ZnPdO2 in #53, +1% (010) biaxial strain by MACE-MPA-0 (machine-learned potential) → E_strained − E_unstrained 1.186 meV atom⁻¹, avg. in-plane stress (+ = tension) 1.512 GPa
LaYPt4Si4 in #65, +0.5% uniaxial strain parallel to [100] by PET-OMAD-S (machine-learned potential) → volume per atom 17.9 Å³/atom
PbSi7C8 in #156, -0.75% uniaxial strain parallel to [0001] by LDA → average strain perpendicular to the loading direction 0.091 %
ordered Sn0.5Ge0.5 in #187, +3% (11-20) biaxial strain by GFN1-xTB (tight binding) → E_strained − E_unstrained 17.08 meV atom⁻¹, avg. in-plane stress (+ = tension) 3.143 GPa
ordered Ta1.5Nb0.5O5 in #6, -2.4% (010) biaxial strain by HSE06@PBE → theoretical VBM–CBM gap 3.62 eV
PbFeCO4 in #64 by PBE+U → formation energy per atom -1.65 eV per atom
zinc-blende AlAs in #216 by PBE → me* 0.32 m_e [experiment: electron mass 0.71 m_e (low temperature)]
t-Te, sheared by +4.5% between the [1-100] and [0001] axes by optB88-vdW → E_strained − E_unstrained 8.812 meV atom⁻¹, shear stress component 1.758 GPa
ZnSiN2 in #160, +1.6% (0001) biaxial strain by PBE+D3(BJ) → out-of-plane strain normal to (0001) -0.780 %
rutile NbO2 in P42/mnm by PBEsol (remark: doubtful: it includes the strain energy of another functional's geometry) → formation energy per atom -2.61 eV per atom [experiment: formation enthalpy -797 kJ/mol (rutile type)]
BO2N, sheet, +1% uniaxial strain in its plane, at right angles to a shortest lattice vector by PBEsol (remark: without LO-TO splitting) → top zone-centre optical mode 1326 cm-1
NaCl-type HfC, +2% (001) biaxial strain by PBE → electronic density of states near the Fermi level (within about 0.2 eV) 0.141 states/eV per atom, E_strained − E_unstrained 16.64 meV atom⁻¹, avg. in-plane stress (+ = tension) 10.17 GPa
TaAsCl in #160 by PBE+D3(BJ) → formation energy per atom -0.49 eV per atom
MoGa4 in #71 by RPBE (remark: doubtful: it includes the strain energy of another functional's geometry) → formation energy per atom 0.15 eV per atom
Al2NP in #160, (0001) biaxial strain, ε∥ = +1.5%, ε⊥ = 0 by LAK → theoretical VBM–CBM gap 0.32 eV
PbSiGe2 in #115, (001) biaxial strain, ε∥ = +1%, ε⊥ = 0 by PBEsol → electronic density of states near the Fermi level (within about 0.2 eV) 0.092 states/eV per atom, E_strained − E_unstrained 1.986 meV atom⁻¹, avg. in-plane stress (+ = tension) 1.248 GPa
MnAuNiIn in #215 by PBEsol → volume per atom 15.4 Å³/atom
AlYO3 in #156 by GW (G₀W₀@PBE) → theoretical VBM–CBM gap 4.50 eV
HfTaN2 in #187 by rVV10 → electronic density of states near the Fermi level (within about 0.2 eV) 0.334 states/eV per atom
G-phase Ti6Ni16Ge7 by PBEsol → lattice constant a 11.26 Å, volumetric mass density 8.081 g/cm3, nearest-neighbor distance averaged over all atoms 2.376 Å, shortest Ti–X distance (X in the first shell) 2.664 Å, maximum first-shell bond length around titanium 3.362 Å [experiment: a = 11.421 Å (Mg6Cu16Si7 type)]
Zr3Si3N8 in #146 by LAK → theoretical VBM–CBM gap 3.02 eV
Pb2CdSeTe2 in #107 by LDA → theoretical VBM–CBM gap 0.00 eV
Ba2ZrPbO6 in P4/mmm, P4/mmm order with 67% unlike pairs by HSE06@PBE → theoretical VBM–CBM gap 2.49 eV
La2YTaO7 in Cmmm, at 10 GPa by PBE → theoretical smallest valence-to-conduction band gap at the same k-point 3.133 eV